DFT results

Within HISS + one-dimensional multiphonon theory with HSE06 coupling, a Si dopant on an Al site (SiAl) in sapphire (Al2O3) (net spin 0 μB at charge -1 and 1 μB at charge -2) (remark: it has rearranged away from the named sites; such values missed their lab check badly, and real capture can be far faster) is found to have a direct non-radiative multiphonon capture cross-section for electrons at 300 K, defect initially in charge state -1 of 2e-22 cm².

Within HSE06 + one-dimensional multiphonon theory, a F dopant on an O site (FO) in monoclinic ZrO2 (on the O site with 3 Zr neighbours at a mean 2.09 Å, net spin 0 μB at charge +1 and 1 μB at charge 0) (remark: from an extrapolated curve; near or past the s-wave limit, so it only shows fast capture; such values missed their lab check badly, and real capture can be far faster) is found to have a direct non-radiative multiphonon capture cross-section for electrons at 300 K, defect initially in charge state +1 of 1.5e-13 cm², a direct non-radiative multiphonon capture cross-section for electrons at 150 K, defect initially in charge state +1 of 2e-13 cm², a direct non-radiative multiphonon capture cross-section for electrons at 450 K, defect initially in charge state +1 of 1.4e-13 cm², an electron capture coefficient Cn at 300 K by direct multiphonon capture, initial charge state +1 of 9.9e-07 cm³/s and an activation energy of the electron capture cross-section near 300 K, charge state +1 of 0.00 eV.

Within r²SCAN + one-dimensional multiphonon theory with HSE06 coupling, Ge on Al's site next to a vacancy of N in wurtzite AlN (P63mc) (net spin 0 μB at charge +2 and 1 μB at charge +1) (remark: other routes probably dominate; such values missed their lab check badly, and real capture can be far faster) is found to have a σp(T = 300 K) for direct multiphonon capture of a hole at a defect of charge +1 of 2.7e-23 cm².

Within HISS + one-dimensional multiphonon theory with HSE06 coupling, a complex of C on a lattice site and S on a lattice site (CSi–SSi) in diamond cubic Si (net spin 1 μB at charge +1 and 0 μB at charge 0) (remark: from an extrapolated curve; other routes probably dominate; such values missed their lab check badly, and real capture can be far faster) is found to have a σp(T = 300 K) for direct multiphonon capture of a hole at a defect of charge 0 of 2e-18 cm².

Within HISS + one-dimensional multiphonon theory with HSE06 coupling, a S dopant on an O site (SO) in HfZrO4 (#7) (on the O site with 2 Hf + 1 Zr neighbours at a mean 2.11 Å, net spin 1 μB at charge +3 and 0 μB at charge +2, in a metastable form at charge +3) (remark: one charge is never the lowest (negative U); the host also self-traps holes; such values missed their lab check badly, and real capture can be far faster) is found to have a σp(T = 300 K) for direct multiphonon capture of a hole at a defect of charge +2 of 1.8e-18 cm².

Within HSE06 + one-dimensional multiphonon theory, Sn on Ga's site next to a vacancy of O in β-Ga2O3 (C2/m) (on the Ga site with 4 O neighbours at a mean 1.84 Å and the O site with 3 Ga neighbours at a mean 1.91 Å, net spin 1 μB at charge +2 and 0 μB at charge +1, in a metastable form at charge +2) (remark: one charge is never the lowest (negative U); the pair isn't bound at some charges; other routes probably dominate; such values missed their lab check badly, and real capture can be far faster) is found to have a direct non-radiative multiphonon capture cross-section for electrons at 300 K, defect initially in charge state +2 of 2.7e-22 cm², a direct non-radiative multiphonon capture cross-section for electrons at 150 K, defect initially in charge state +2 of 7.2e-24 cm², a direct non-radiative multiphonon capture cross-section for electrons at 450 K, defect initially in charge state +2 of 8.7e-21 cm², an electron capture coefficient Cn at 300 K by direct multiphonon capture, initial charge state +2 of 6.2e-15 cm³/s and an activation energy of the electron capture cross-section near 300 K, charge state +2 of 0.20 eV.

A complex of Si on the C site and F at an interstitial site (Si_C–F_i) in 4H-SiC (#186) (on the quasi-cubic site of C, net spin 1 μB at charge +2 and 0 μB at charge +1, in a metastable form at charge +2) was studied in DD-r²SCAN + one-dimensional multiphonon theory with HSE06 coupling (remark: one charge is never the lowest (negative U); such values missed their lab check badly, and real capture can be far faster), where its σp(T = 300 K) for direct multiphonon capture of a hole at a defect of charge +1 equals 5.1e-17 cm².

Within DD-r²SCAN + one-dimensional multiphonon theory with HSE06 coupling, a complex of a C dopant on an O site and a La dopant on a Hf site (CO–LaHf) in monoclinic HfO2 (#14) (on the O site with 4 Hf neighbours at a mean 2.20 Å, net spin 0 μB at charge -1 and 1 μB at charge -2, in a metastable form at charge -2) (remark: a lower electronic state was found; from an extrapolated curve; such values missed their lab check badly, and real capture can be far faster) is found to have a direct non-radiative multiphonon capture cross-section for electrons at 300 K, defect initially in charge state -1 of 3.4e-17 cm².

N on O's site next to Sn on Ga's site in InGaZnO4 (P2/m) (with its cations ordered, on the O site with 2 Ga + 2 Zn neighbours at a mean 2.03 Å, net spin 1 μB at charge +3 and 0 μB at charge +2) was studied in HISS + one-dimensional multiphonon theory with HSE06 coupling (remark: one charge is never the lowest (negative U); the pair isn't bound at some charges; the repulsion is overstated; such values missed their lab check badly, and real capture can be far faster), where its σp(T = 300 K) for direct multiphonon capture of a hole at a defect of charge +2 equals 6.9e-21 cm².

Within DD-r²SCAN + one-dimensional multiphonon theory with HSE06 coupling, a Ni dopant on a Ti site (NiTi) in anatase TiO2 (net spin 1 μB at charge -1 and 2 μB at charge -2) (remark: other routes probably dominate; depends on where the coupling is taken; such values missed their lab check badly, and real capture can be far faster) is found to have a direct non-radiative multiphonon capture cross-section for electrons at 300 K, defect initially in charge state -1 of 3.2e-20 cm².

Within HSE06 + one-dimensional multiphonon theory, a N dopant on an O site (NO) in hexagonal La2O3 (net spin 1 μB at charge 0 and 0 μB at charge -1) (remark: the host also self-traps holes; other routes probably dominate; such values missed their lab check badly, and real capture can be far faster) is found to have a σp(T = 300 K) for direct multiphonon capture of a hole at a defect of charge -1 of 6.1e-22 cm², a σp(T = 150 K) for direct multiphonon capture of a hole at a defect of charge -1 of 4.2e-23 cm², a σp(T = 450 K) for direct multiphonon capture of a hole at a defect of charge -1 of 7.7e-21 cm², a Cp (300 K, direct multiphonon capture, defect charge q = -1 before capture) of 4.7e-15 cm³/s and an activation energy of the hole capture cross section near 300 K for charge state -1 of 0.15 eV.

A complex of an Al dopant on a Si site and a C dopant on a Si site (AlSi–CSi) in beta-Si3N4 (net spin 1 μB at charge 0 and 0 μB at charge -1, in a metastable form at charge 0) was studied in DD-r²SCAN + one-dimensional multiphonon theory with HSE06 coupling (remark: from an extrapolated curve; near or past the s-wave limit, so it only shows fast capture; such values missed their lab check badly, and real capture can be far faster), where its σp(T = 300 K) for direct multiphonon capture of a hole at a defect of charge -1 equals 4.4e-14 cm².

Ga on In's site next to a vacancy of In in bixbyite In2O3 (Ia-3) (on the In site with 6 O neighbours at a mean 2.19 Å and the In site with 6 O neighbours at a mean 2.19 Å, net spin 1 μB at charge 0 and 0 μB at charge -1) was studied in r²SCAN + one-dimensional multiphonon theory with HSE06 coupling (remark: a lower electronic state was found; the host also self-traps holes; from an extrapolated curve; other routes probably dominate; near or past the s-wave limit, so it only shows fast capture; such values missed their lab check badly, and real capture can be far faster), where its σp(T = 300 K) for direct multiphonon capture of a hole at a defect of charge -1 equals 2.3e-14 cm².

A N dopant on an O site (NO) in rutile GeO2 (net spin 0 μB at charge +5 and 1 μB at charge +4, in a metastable form at charge +4) was studied in DD-r²SCAN + one-dimensional multiphonon theory with HSE06 coupling (remark: it has rearranged away from the named sites; the same atoms are lower as another defect; an unsure charge correction; from an extrapolated curve; near or past the s-wave limit, so it only shows fast capture; such values missed their lab check badly, and real capture can be far faster), where its direct non-radiative multiphonon capture cross-section for electrons at 300 K, defect initially in charge state +5 equals 9e-12 cm².

Within HSE06 + one-dimensional multiphonon theory, a complex of a Zn dopant on a Ga site and a Ga vacancy (ZnGa–VGa) in wurtzite GaN (#186) (net spin 3 μB at charge -1 and 2 μB at charge -2) (remark: the spin is unsure; the pair isn't bound at some charges; from an extrapolated curve; other routes probably dominate; such values missed their lab check badly, and real capture can be far faster) is found to have a direct non-radiative multiphonon capture cross-section for electrons at 300 K, defect initially in charge state -1 of 2e-23 cm², a direct non-radiative multiphonon capture cross-section for electrons at 150 K, defect initially in charge state -1 of 1.9e-24 cm², a direct non-radiative multiphonon capture cross-section for electrons at 450 K, defect initially in charge state -1 of 1.3e-22 cm², an electron capture coefficient Cn at 300 K by direct multiphonon capture, initial charge state -1 of 5.2e-16 cm³/s and an activation energy of the electron capture cross-section near 300 K, charge state -1 of 0.11 eV.

Within DD-r²SCAN + one-dimensional multiphonon theory with HSE06 coupling, a complex of C on a lattice site and P on a lattice site (CGe–PGe) in alpha-Ge (net spin 1 μB at charge 0 and 0 μB at charge -1) (remark: the pair isn't bound at some charges; from an extrapolated curve; other routes probably dominate; such values missed their lab check badly, and real capture can be far faster) is found to have a σp(T = 300 K) for direct multiphonon capture of a hole at a defect of charge -1 of 1.3e-18 cm².